[DFT (r2SCAN)] monoclinic Mg8IrAu2 [C2/m, #12]: nearest neighbours (Mg–Ir) = 2.66 Å, nearest neighbours (Mg–Au) = 2.75 Å
[r²SCAN+rVV10] RbAcSnS4 [P21/m]: nearest neighbours (Sn–S) = 2.36 Å, nearest neighbours (Ac–S) = 3.02 Å, nearest neighbours (Rb–S) = 3.32 Å
[DFT (r2SCAN)] tetragonal Sc3Al2 [P4_2/mnm, #136]: nearest neighbours (Al–Al) = 2.67 Å, nearest neighbours (Sc–Al) = 2.86 Å
[DFT (r2SCAN)] orthorhombic BaNiGa2 [Cmcm, #63]: nearest neighbours (Ni–Ga) = 2.45 Å, nearest neighbours (Ba–Ni) = 3.21 Å
[r²SCAN+U] monoclinic Mn5SnO8 [C2, #5]: nearest neighbours (Mn–O) = 1.89 Å, nearest neighbours (Sn–O) = 1.99 Å
[DFT (r2SCAN)] tetragonal VGaAl [I4/mmm, #139]: nearest neighbours (Ga–Al) = 2.55 Å, nearest neighbours (V–Ga) = 2.66 Å
[DFT (r2SCAN)] Ba3HfNb4O15 [P4bm]: nearest neighbours (Nb–O) = 1.86 Å, nearest neighbours (Hf–O) = 2.03 Å, nearest neighbours (Ba–O) = 2.75 Å
[r²SCAN+rVV10] K2NaCaBr5 [Cmc21]: nearest neighbours (Na–Br) = 2.72 Å, nearest neighbours (Ca–Br) = 2.84 Å, nearest neighbours (K–Br) = 3.18 Å
[r²SCAN+rVV10] monoclinic C2N3S3 [P2_1/c, #14]: nearest neighbours (C–N) = 1.32 Å, nearest neighbours (N–S) = 1.65 Å
[DFT (r2SCAN)] Sr2CuF6 [I4/mmm]: nearest neighbours (Cu–F) = 1.85 Å, nearest neighbours (Sr–F) = 2.46 Å
[r²SCAN+rVV10] C10H8CaCuO11 [C2/c]: nearest neighbours (H–O) = 0.97 Å, nearest neighbours (H–C) = 1.08 Å, nearest neighbours (C–O) = 1.25 Å, nearest neighbours (C–C) = 1.39 Å, nearest neighbours (Cu–O) = 1.96 Å, nearest neighbours (Ca–O) = 2.25 Å
[DFT (r2SCAN)] tetragonal CeCoIn5 [P4/mmm, #123]: nearest neighbours (Co–In) = 2.72 Å, nearest neighbours (In–In) = 2.86 Å, nearest neighbours (Ce–In) = 3.28 Å
[r²SCAN+rVV10] triclinic CsPuSiS4 [P-1, #2]: nearest neighbours (Si–S) = 2.10 Å, nearest neighbours (Pu–S) = 2.82 Å, nearest neighbours (Cs–S) = 3.44 Å
[DFT (r2SCAN)] orthorhombic SrAg4Au2 [Cmmm, #65]: nearest neighbours (Au–Au) = 2.71 Å, nearest neighbours (Ag–Au) = 2.82 Å, nearest neighbours (Sr–Au) = 3.24 Å
[r²SCAN+U] Cs2Mn(CO3)2 [R-3m]: nearest neighbours (C–O) = 1.29 Å, nearest neighbours (Mn–O) = 2.21 Å, nearest neighbours (Cs–O) = 2.97 Å
[DFT (r2SCAN)] orthorhombic Sc2AgS [Cmcm, #63]: nearest neighbours (Sc–S) = 2.53 Å, nearest neighbours (Ag–Ag) = 2.74 Å
[r²SCAN+U] monoclinic Fr2NaCoF6 [C2/m, #12]: nearest neighbours (Co–F) = 1.91 Å, nearest neighbours (Na–F) = 2.30 Å, nearest neighbours (Fr–F) = 3.16 Å
[DFT (r2SCAN)] cubic Mg7Ag [Fm-3m, #225]: nearest neighbours (Mg–Ag) = 3.11 Å, nearest neighbours (Mg–Mg) = 3.11 Å
[DFT (r2SCAN)] tetragonal LaNi2GeP [I4mm, #107]: nearest neighbours (Ni–P) = 2.29 Å, nearest neighbours (Ni–Ge) = 2.37 Å, nearest neighbours (La–Ni) = 3.13 Å
[DFT (r2SCAN)] tetragonal YGe [I4_1/amd, #141]: nearest neighbours (Ge–Ge) = 2.76 Å, nearest neighbours (Y–Ge) = 2.97 Å
[DFT (r2SCAN)] hexagonal Zr6FeAl2H10 [P-62c, #190]: nearest neighbours (Fe–H) = 1.69 Å, nearest neighbours (Zr–H) = 2.04 Å, nearest neighbours (Al–Al) = 2.79 Å
[DFT (r2SCAN)] monoclinic YIrF7 [P2_1/c, #14]: nearest neighbours (Ir–F) = 1.92 Å, nearest neighbours (Y–F) = 2.16 Å
[DFT (r2SCAN)] tetragonal ordered Na1.5Li0.5Se [P-4m2, #115]: nearest neighbours (Li–Se) = 2.82 Å, nearest neighbours (Na–Se) = 2.82 Å
[DFT (r2SCAN)] monoclinic Yb2Zn3Ge3 [C2/m, #12]: nearest neighbours (Zn–Ge) = 2.47 Å, nearest neighbours (Yb–Ge) = 2.96 Å